Crystal	Space group	Case	Functional	Remark	Result	experiment
Ta5W2C7	R-3m, No. 166	uniaxially strained by -1% along [1-100]	DFT (PBE)	-	density of states within about 0.4 eV of the Fermi level 0.365 states/eV per atom; energy relative to the unstrained cell 1.515 meV/atom; uniaxial stress, positive in tension -4.469 GPa	-
Cu2NiTe3	P-6m2, No. 187	-	DFT (PBEsol)	doubtful	density of states within about 0.4 eV of the Fermi level 0.665 states/eV per atom	-
Chevrel phase Mo6FeSe8	R-3	-	DFT (PBE)	-	density of states within about 0.4 eV of the Fermi level 0.621 states/eV per atom; spin polarisation near the Fermi level -15.27 %; largest spin moment on one atom 3.138 μB	-
Pb4MoWCr2O12	I4/mmm	-	DFT-LDA	not the ground state	density of states within about 0.4 eV of the Fermi level 0.288 states/eV per atom; spin polarisation near the Fermi level 13.51 %; largest spin moment on one atom 2.332 μB	-
PdAu	Fd-3m, No. 227	-	DFT (PBE)	-	density of states within about 0.4 eV of the Fermi level 0.652 states/eV per atom	-
TaNbMoSi6	P2, No. 3	-	LAK	-	density of states within about 0.4 eV of the Fermi level 0.289 states/eV per atom	-
HfZrTaN3	P21/m, No. 11	-	revTPSS	-	density of states within about 0.4 eV of the Fermi level 0.343 states/eV per atom	-
CuSn2Zn3O6	Pmm2, No. 25	pressure: 6 GPa	DFT-LDA	-	density of states within about 0.4 eV of the Fermi level 0.173 states/eV per atom	-
CPb3	Pm, No. 6	uniaxially strained by -2.4% along [100]	DFT (PBEsol)	-	density of states within about 0.4 eV of the Fermi level 0.381 states/eV per atom; energy relative to the unstrained cell 1.083 meV/atom; uniaxial stress, positive in tension -0.463 GPa	-
gamma′-Fe4N	-	ferromagnetic	rSCAN	-	density of states within about 0.4 eV of the Fermi level 0.687 states/eV per atom; spin polarisation near the Fermi level -73.95 %; largest spin moment on one atom 3.042 μB	Fe4N (Pm-3m): ordered moment = 2 μB (for Fe, face-centre site)
Nb2ZrMoO8	Pmm2, No. 25	uniaxially strained by +3% along [010]	DFT (PBEsol)	doubtful: the cells may be in different spin or electronic states, so their differences needn't come from the stated change	density of states within about 0.4 eV of the Fermi level 0.575 states/eV per atom; spin polarisation near the Fermi level -12.69 %; largest spin moment on one atom 1.580 μB; energy relative to the unstrained cell -14.70 meV/atom	-
HfZrSiGe	Pm, No. 6	-	DFT-LDA	-	density of states within about 0.4 eV of the Fermi level 0.342 states/eV per atom	-
Pt3Ni5Si4	P3m1, No. 156	-	DFT (PBEsol)	-	density of states within about 0.4 eV of the Fermi level 0.421 states/eV per atom	-
HfZrC2	Fd-3m, No. 227	-	LAK	-	density of states within about 0.4 eV of the Fermi level 0.125 states/eV per atom	-
CdMn5S6	C2/m, No. 12	-	DFT-LDA	not the ground state	density of states within about 0.4 eV of the Fermi level 0.721 states/eV per atom; spin polarisation near the Fermi level 2.43 %; largest spin moment on one atom 3.881 μB	-
TiSiGe	C2/m, No. 12	-	DFT-LDA	-	density of states within about 0.4 eV of the Fermi level 0.312 states/eV per atom	-
Te	P4/mmm, No. 123	-	revPBE+SOC	-	density of states within about 0.4 eV of the Fermi level 0.589 states/eV per atom	-
La4PdGe8	Pmm2, No. 25	pressure: 5 GPa	DFT (PBE)	-	density of states within about 0.4 eV of the Fermi level 0.519 states/eV per atom	-
TiSn2PtS8	P2/m	-0.75% uniaxial strain along [100]	optB88-vdW	-	density of states within about 0.4 eV of the Fermi level 0.169 states/eV per atom	-
Hf3WTi2N6	C2/m, No. 12	-	DFT (PBEsol)	-	density of states within about 0.4 eV of the Fermi level 0.420 states/eV per atom	-
Ru4CoNiAl6	Cmmm, No. 65	-	DFT-LDA	doubtful	density of states within about 0.4 eV of the Fermi level 0.528 states/eV per atom; spin polarisation near the Fermi level -5.67 %	-
Al2PSb	P3m1, No. 156	fixed Al2PAs cell	DFT (PBEsol)	-	density of states within about 0.4 eV of the Fermi level 0.076 states/eV per atom	-
RuCo2PdSi8	Pmmm, No. 47	pressure: 4 GPa	DFT (PBEsol)	-	density of states within about 0.4 eV of the Fermi level 0.307 states/eV per atom	-
Zr3V2S2Se8	P3m1, No. 156	-	DFT-LDA	-	density of states within about 0.4 eV of the Fermi level 0.472 states/eV per atom; spin polarisation near the Fermi level 45.94 %; largest spin moment on one atom 1.128 μB	-